First-principles data

TaNbAs2P2 in P1
functional: rev-vdW-DF2
remark: doubtful: it includes the strain energy of another functional's geometry
energy of mixing from TaNbAs4 and TaNbP4 in the Cm structure: 20.95 meV/atom

triclinic TaNbAsP3 in P1
functional: r2SCAN+rVV10+SOC
remark: doubtful: it includes the strain energy of another functional's geometry
energy of mixing from TaNbAs4 and TaNbP4 in the Cm structure: 8.779 meV/atom